Calculated properties

When Ba2Si in Pnma is calculated with r2SCAN+rVV10, the atomic volume is 37.8 Å³/atom.
When RbBiSe₂ in R-3m is calculated with r2SCAN+rVV10, the atomic volume is 31.6 Å³/atom.